Computed values

compound; case; method; Wiberg bond order between the central Sb and the leaving O; partial charge on the central Sb from IAO population analysis [e]; IAO charge on the leaving O [e]
intermediate in the aqueous cleavage of the Sb-O bond of Sb(OH)2-OSb(OH)2 (a cluster model of the native oxide of a III-V compound of Sb) by H3PO4; "3 further explicit waters, etchant at 1 mol/L, associative path; at this point: adduct"; ωB97M-V/SMD//B3LYP-D4; 0.20; 1.65; -0.89
the second transition state in the aqueous cleavage of the Sb-O bond of Sb(OH)2-OSb(OH)2 (a cluster model of the native oxide of a III-V compound of Sb) by HF; "3 further explicit waters, etchant at 1 mol/L, associative path; at this point: 2 H transfers"; ωB97M-V/SMD//B3LYP-D4; 0.49; 1.61; -0.99
intermediate in the aqueous cleavage of the Sb-O bond of Sb(OH)2-OSb(OH)2 (a cluster model of the native oxide of a III-V compound of Sb) by H2O2 (keeping its O-O bond); "3 further explicit waters, etchant at 1 mol/L, associative path; at this point: adduct"; ωB97M-V/SMD//B3LYP-D4; 0.26; 1.59; -0.88